Simulation summary

crystal; symmetry; functional; remark; result
thorium beryllium boride ThBeB; No. 194; r²SCAN; -; net magnetic moment μ 0.00 μB/atom
Tl2CdSiTe4; No. 121; PBEsol; -; calculated Eg 0.40 eV
yttrium aluminum sulfide YAlS3; No. 40; HSE06; -; calculated Eg 3.28 eV
CsCo2S2; I4/mmm; r²SCAN; the magnetic order is undecided; net magnetic moment μ 0.00 μB/atom
BaCa2Ti2H14; I4/mmm; HSE06; -; calculated Eg 2.30 eV
nordenskiöldine (CaSn(BO3)2); -; r²SCAN; -; net magnetic moment μ 0.00 μB/atom
AgSnSeI; No. 156; r²SCAN; -; "density 5.76 g cm⁻³; energy relative to competing phases 81 meV atom⁻¹; cohesion energy 2.78 eV atom⁻¹"
Mg4HgIn intermetallic; No. 123; r²SCAN; -; E_form -0.11 eV atom⁻¹
Cs2PoF6; No. 164; HSE06; -; calculated Eg 6.02 eV
L21 TbPd2In; -; r²SCAN; -; E_form -0.88 eV atom⁻¹
Rb2Br3ClF2; No. 99; at 0 K, r2SCAN; -; "largest clamped electro-optic coefficient 3.87 pm/V; constant-strain EO figure of merit n³r in the most favorable direction 38.3 pm/V; max. n³r^S/ε (ε parallel to the field) 1.50 pm/V"
calcium indium aluminum sulfide CaInAlS4; No. 82; r²SCAN; -; "hydrostatic piezoelectric charge coefficient 0.0 pC/N; maximum shear piezoelectric coefficient 157.0 pC/N; maximum thickness-shear electromechanical coupling coefficient k² 35.0 %"